First-principles data

aqueous-phase scission of the silicon–oxygen bond in Si(OSiH3)F2-OSiH3 (a molecular model for SiO2) by the HF2⁻ ion, 2 extra explicit H2O, [etchant] = 1 M, associative pathway by PBE0-D3(BJ)/SMD//B3LYP-D4 (remark: this method missed its lab check) => Gibbs free energy of association of the separated reactants into the reactant complex at 25 °C 27.5 kJ mol⁻¹, G(TS1) − G(separated reactants) for Si–F formation at 25 °C 31.3 kJ mol⁻¹, G_rel of the 1st intermediate (adduct, T = 25 °C, referenced to separated reactants) 8.2 kJ mol⁻¹, free energy of the Si–F bond-forming/H-transfer transition state TS2 at 25 °C relative to the reactants at infinite separation 40.1 kJ mol⁻¹, ΔG of the second intermediate vs. separated reactants (adduct, 25 °C) 32.3 kJ mol⁻¹, Gibbs free energy change for forming the third intermediate (adduct) from the isolated reactants at 25 °C 8.8 kJ mol⁻¹
zinc-blende ZnS (F-43m), Na migration by the interstitial mechanism, path: the lowest for long-range travel, charge +1 by r2SCAN (remark: not checked against measurements) => minimum eigenvalue of ΔPij = Pij(saddle) − ⟨Pij(ground state)⟩, averaged over orientations, P being the elastic dipole tensor (positive for expansion) -1.8 eV, intermediate principal value of the saddle-point elastic dipole tensor relative to the orientation-averaged ground state (positive = expansive) 4.3 eV, highest principal value of the activation elastic dipole tensor (saddle point minus orientation-averaged ground state, positive for expansion) 9.4 eV
oxidative addition RhCl3(g) + N2H4(g) → Rh(NH2)2Cl3(g) by transition-state theory with Eckart tunneling on ωB97M-V//ωB97X-D3(BJ) (remark: this method missed its lab check on rates; a ground state's spin is unsure; spin-contaminated; may be far slower at low pressure; the pair may be trapped as a complex) => base-10 logarithm of the high-pressure-limit probability of reaction per collision at 100 °C -6.9, base-10 logarithm of the high-pressure-limit probability of reaction per collision at 200 °C -6.6, base-10 logarithm of the high-pressure-limit probability of reaction per collision at 300 °C -6.3, base-10 logarithm of the high-pressure-limit probability of reaction per collision at 400 °C -6.0
CH2CHCO_ads on nickel (111) by r²SCAN+rVV10//rev-vdW-DF2 (remark: the same calculation in rev-vdW-DF2 missed its lab check) => formation energy w.r.t. CH4(g) + H2O(g) + H2(g) 3.58 eV
rutile GeO2 (P42/mnm), Fe on Ge's site, charge +1, spin 3/2, about D2h symmetry, nucleus: O with 3 Ge at 1.88 to 1.91 Å, 3.92 Å from the atom with the most spin, mean of 8 alike by r²SCAN on HSE06 geometries (remark: in a test radical the isotropic part was over 25% off the all-electron value) => ¹⁷O A_iso -0.29 MHz, anisotropic ¹⁷O hyperfine coupling constant b (A∥ = a + 2b) -0.38 MHz
the gas-phase ligand exchange SiHCl2CH2CH3 + Zn(C2H5)2 → SiCl2(CH2CH3)2 + ZnH(C2H5) by PBE0-D3(BJ)//ωB97X-D3(BJ) (remark: not checked against measurements) => enthalpy of the singlet transition state relative to the separated reactants at 298 K 97.1 kJ mol⁻¹
amorphous GaF3, reaction Ga(Me2amd)2* + F* → Ga vacancy + GaF(Me2amd)2(g) (Me2amd = N,N'-dimethylacetamidinate) at a top Ga atom (originally bonded to 5 F), 1.39 nm² cell by r²SCAN+rVV10 (remark: not checked against measurements; one site of one small amorphous model) => energy change on desorption of the etch product 3.74 eV
RhCl(CO)2* dissociation to Rh(CO)2* + Cl* at the (111) surface of rhodium by harmonic transition-state theory on r²SCAN+rVV10//rev-vdW-DF2 (remark: the same calculation in rev-vdW-DF2 missed its lab check on barriers; a ligand is bound by another atom than usual; the slab's lower magnetic state isn't used) => log10 of the reverse rate constant in s⁻¹ at 300 °C, per site at unit coverages 8.2
polar orthorhombic Hf0.5Zr0.5O2 (space group Pca2_1) with 12.5% of the cations replaced by Ta and 6.25% of the anions replaced by N, zero external stress, single Hf14Zr14Ta4O60N4 SQS cell, concerted ferroelectric switching via tetragonal geometry by HSE06 on r²SCAN+rVV10 geometries (remark: the tetragonal structure is distorted) => calculated band gap Eg (at the transition state) 4.50 eV
bilayer of GaSe-type GaInSe2 (Se-Ga-In-Se from the bottom) on SnSe2 sliding from AbC AccA to AbC BaaB stacking, atomic planes listed from the bottom, A/B/C for anions, layers strained to share one in-plane unit cell by r²SCAN+rVV10 (remark: not checked against measurements; the shear stress is rough) => ideal interlayer shear strength for sliding from AbC AccA stacking 295 MPa
Pd2Si (P-62m, #189), Cu impurity, chemical potentials bounded by the elemental phases or spontaneous vacancy formation, competing compounds not considered by RPBE on r²SCAN geometries (remark: not checked against measurements; this route is in doubt) => equilibrium interstitial diffusion activation energy Q in the Pd-rich limit, measured from its lowest-energy site 2.47 eV, equilibrium interstitial diffusion activation energy Q in the Si-rich limit, measured from its lowest-energy site 2.08 eV
4H-SiC/SiO2 heterostructure formed on the polar faces (model no. 3), Si atom (bonded to 4 C at 1.87 to 1.90 Å; 5.8 Å from the defect's centre; 6.4 Å into the 4H-SiC from the interface at the C face (000-1) of 4H-SiC) at interstitial H (charge +1; 4.5 Å into the 4H-SiC from the interface at the Si face (0001) of 4H-SiC) in a stack by PBEsol ΔSCF on HSE06 geometries (remark: atoms' shifts narrowly missed their lab check; one small model of the interface; the frozen core made Si's shifts 12% too large in test molecules) => Si 2p core-level shift relative to the mean binding energy inside defect-free 4H-SiC 0.24 eV, Si 2p initial-state shift with respect to the average binding energy in the interior of the 4H-SiC without the defect 0.24 eV, core-hole screening component of the silicon 2p XPS shift from the mean peak position inside the 4H-SiC without the defect 0.00 eV
hydroxylated (1-102)-oriented α-Al2O3 slab with 4.1 singly coordinated and 4.1 bridging OH groups per nm², Cl atom (bonded to Hf; accepting an H bond from O; one of 2 alike) of intact adsorbed HfCl4, 0.82 nm⁻² coverage by PBEsol ΔSCF on r²SCAN+rVV10 geometries (remark: its lab check passed, but had no case like this; a bond of the surface opens) => Cl 2p3/2 core-level binding energy (CLBE, from the surface's pre-adsorption vacuum level, aligned to one measured peak) 202.89 eV
elementary step Ni(CH2CHCH2)2(ads) → Ni(CH2CHCH2)(CH2CCH2)(ads) + H(ads) on SiCl-precovered (8.6 nm⁻²) δ-Ni2Si(100) with Ni termination, indexed in the b < a < c setting, supercell area of 1.05 nm² by harmonic transition-state theory on RPBE//rev-vdW-DF2 (remark: the layer has a lower arrangement that the search missed; the surface itself rearranges; the layer rearranges into a higher form than its reference, and a lower one may exist; the barrier may be too low, as DFT didn't follow the whole path) => log₁₀ of the reaction probability per gas-surface collision at 300 °C, without blocking by the layer -61.6
gaseous Sc(acac)3, acac: acetylacetonate by ωB97X-D3(BJ) => μ_tot 0.10 D
amorphous In-Zn oxide (In:Zn = 2:1), O atom (bonded to 2 In and 1 Zn at 1.98 to 2.12 Å), defect-free, quenched sample 8 by HSE06 on r²SCAN geometries (remark: such values missed their lab check; a learned potential made the glass) => ¹⁷O quadrupole coupling constant (C_Q) 4.72 MHz